With DFT (PBEsol), we obtain for AgAlB4 in No. 71 a longitudinal sound speed in the polycrystalline material of 7.198 km s⁻¹, a transverse wave speed cT in a polycrystalline solid of 3.572 km s⁻¹ and a ΘD (elastic) of 566.7 K.
Calculations on HfScZn2 in Fm-3m with PET-OMAD-S (machine-learned potential) yield a longitudinal sound speed in the polycrystalline material of 4.334 km s⁻¹, a transverse wave speed cT in a polycrystalline solid of 2.331 km s⁻¹ and a ΘD (elastic) of 297.8 K.
With HSE06 hybrid DFT, we obtain for Cu4PbSnTe6 in No. 8 a longitudinal sound speed in the polycrystalline material of 3.429 km s⁻¹, a transverse wave speed cT in a polycrystalline solid of 1.827 km s⁻¹ and a ΘD (elastic) of 196.8 K.
With DFT (PBEsol), we obtain for As5Ca5P3 in No. 8 a longitudinal sound speed in the polycrystalline material of 5.159 km s⁻¹, a transverse wave speed cT in a polycrystalline solid of 3.089 km s⁻¹ and a ΘD (elastic) of 355.5 K.
With DFT (PBEsol), we obtain for rocksalt rubidium chloride a longitudinal sound speed in the polycrystalline material of 3.108 km s⁻¹, a transverse wave speed cT in a polycrystalline solid of 1.710 km s⁻¹ and a ΘD (elastic) of 173.4 K. Experimentally, it has a longitudinal speed of sound of 3.08 km/s (298 K), a transverse speed of sound of 1.65 km/s (rock salt, 300 K, Hill average of single-crystal elastic constants, resonance) and a Debye temperature of 168 K (NaCl type, calorimetric).
Calculations on Br6Li2PbSn in No. 6 with DFT (PBEsol) yield a longitudinal sound speed in the polycrystalline material of 1.863 km s⁻¹, a transverse wave speed cT in a polycrystalline solid of 0.945 km s⁻¹ and a ΘD (elastic) of 99.96 K.
With DFT (PBEsol), we obtain for AlCuSSe in No. 9 a longitudinal sound speed in the polycrystalline material of 5.417 km s⁻¹, a transverse wave speed cT in a polycrystalline solid of 2.769 km s⁻¹ and a ΘD (elastic) of 342.7 K.
Calculations on Mo4ScZr in No. 216 with PET-MAD-S 1.6 (machine-learned potential) yield a longitudinal sound speed in the polycrystalline material of 5.351 km s⁻¹, a transverse wave speed cT in a polycrystalline solid of 2.830 km s⁻¹ and a ΘD (elastic) of 357.7 K.
Calculations on Mg6SSe5 in No. 189 with DFT (PBEsol) yield a longitudinal sound speed in the polycrystalline material of 5.359 km s⁻¹, a transverse wave speed cT in a polycrystalline solid of 3.024 km s⁻¹ and a ΘD (elastic) of 369.9 K.
With DFT (PBEsol), we obtain for BiPtSbZr6 in No. 174 a longitudinal sound speed in the polycrystalline material of 4.779 km s⁻¹, a transverse wave speed cT in a polycrystalline solid of 2.625 km s⁻¹ and a ΘD (elastic) of 312.2 K.
Calculations on CGeSi10 in No. 8 with PET-OMat-S (machine-learned potential) yield a longitudinal sound speed in the polycrystalline material of 7.939 km s⁻¹, a transverse wave speed cT in a polycrystalline solid of 4.713 km s⁻¹ and a ΘD (elastic) of 585.3 K.
With HSE06 hybrid DFT, we obtain for Ba2Y2LiAg3 in I4mm a longitudinal sound speed in the polycrystalline material of 3.043 km s⁻¹, a transverse wave speed cT in a polycrystalline solid of 1.670 km s⁻¹ and a ΘD (elastic) of 179.1 K.
Calculations on Na3PTe4 in No. 217 with DFT (PBEsol) yield a longitudinal sound speed in the polycrystalline material of 2.514 km s⁻¹, a transverse wave speed cT in a polycrystalline solid of 1.207 km s⁻¹ and a ΘD (elastic) of 131.4 K.
Calculations on KNaO6Ta2 in No. 225 with MACE-MPA-0 (machine-learned potential) yield a longitudinal sound speed in the polycrystalline material of 6.968 km s⁻¹, a transverse wave speed cT in a polycrystalline solid of 4.022 km s⁻¹ and a ΘD (elastic) of 567.3 K.
With PET-OMat-S (machine-learned potential), we obtain for Ir2Si in No. 225 a longitudinal sound speed in the polycrystalline material of 4.489 km s⁻¹, a transverse wave speed cT in a polycrystalline solid of 1.603 km s⁻¹ and a ΘD (elastic) of 219.6 K.
Calculations on Ca4F5H3 in No. 215 with r2SCAN meta-GGA yield a longitudinal sound speed in the polycrystalline material of 6.879 km s⁻¹, a transverse wave speed cT in a polycrystalline solid of 3.907 km s⁻¹ and a ΘD (elastic) of 544.2 K.
With PET-OMat-S (machine-learned potential), we obtain for CaSnSr in No. 216 a longitudinal sound speed in the polycrystalline material of 3.835 km s⁻¹, a transverse wave speed cT in a polycrystalline solid of 2.284 km s⁻¹ and a ΘD (elastic) of 220.7 K.
With DFT (PBEsol), we obtain for Co3NiTe8 in No. 148 a longitudinal sound speed in the polycrystalline material of 4.654 km s⁻¹, a transverse wave speed cT in a polycrystalline solid of 2.701 km s⁻¹ and a ΘD (elastic) of 327.9 K.
With PET-OMAD-S (machine-learned potential), we obtain for AgAuInY in No. 216 a longitudinal sound speed in the polycrystalline material of 3.465 km s⁻¹, a transverse wave speed cT in a polycrystalline solid of 1.555 km s⁻¹ and a ΘD (elastic) of 191.4 K.
Calculations on AlIrMnTa in No. 216 with DFT (PBEsol) yield a longitudinal sound speed in the polycrystalline material of 5.608 km s⁻¹, a transverse wave speed cT in a polycrystalline solid of 3.094 km s⁻¹ and a ΘD (elastic) of 427.3 K.
With PET-OMat-S (machine-learned potential), we obtain for GeSi3Sn4 in No. 8 a longitudinal sound speed in the polycrystalline material of 4.511 km s⁻¹, a transverse wave speed cT in a polycrystalline solid of 2.700 km s⁻¹ and a ΘD (elastic) of 291.3 K.
With r2SCAN meta-GGA, we obtain for C4Ge3Si in No. 215 a longitudinal sound speed in the polycrystalline material of 8.946 km s⁻¹, a transverse wave speed cT in a polycrystalline solid of 5.652 km s⁻¹ and a ΘD (elastic) of 820.0 K.
Calculations on GeIrMo in No. 74 with DFT (PBEsol) yield a longitudinal sound speed in the polycrystalline material of 5.132 km s⁻¹, a transverse wave speed cT in a polycrystalline solid of 2.447 km s⁻¹ and a ΘD (elastic) of 334.8 K.
Calculations on CuLiSc4 in No. 65 with DFT (PBEsol) yield a longitudinal sound speed in the polycrystalline material of 5.418 km s⁻¹, a transverse wave speed cT in a polycrystalline solid of 2.985 km s⁻¹ and a ΘD (elastic) of 365.8 K.